Computed values

compound; space group; functional; remark; compression modulus [GPa]
Cd2YSnN; P4/mmm, No. 123; DFT-PBEsol; -; 87
MgAuZn2; I4/mmm, No. 139; DFT-PBEsol; -; 96
Ca2Mn4PbGe3; Amm2; DFT-r2SCAN; doubtful; 59
Pb3HgS4; P4/mmm, No. 123; DFT-PBEsol; -; 61
ordered Hf1.5Ti0.5Ge; Fmm2, No. 42; DFT-PBEsol; -; 140
ordered Zr2As0.75P0.25; I4mm, No. 107; MACE-MPA-0 (machine-learned potential); -; 147
BeZnGeSiAs4; I-4, No. 82; DFT-PBEsol; -; 75
BaPbF2Br2; P4mm, No. 99; DFT-PBEsol; -; 48
SrCo2Pb2; I4/mmm, No. 139; DFT-HSE06; -; 67
CsCu4P3; R-3m, No. 166; DFT-PBEsol; -; 70
CuAu2In; P4/mmm, No. 123; PET-OMat-S (machine-learned potential); -; 104
Ti2MoPd; P4/mmm, No. 123; DFT-HSE06; -; 176
MoTaNbC3; P-3m1, No. 164; PET-OMat-S (machine-learned potential); -; 305
Cd2BeZnS3Se; Pm, No. 6; PET-OMAD-S (machine-learned potential); -; 67
Sr2Mn4PbGe3; Amm2, No. 38; PET-OMat-S (machine-learned potential); -; 29
In2BiP; P-4m2, No. 115; PET-OMAD-S (machine-learned potential); -; 46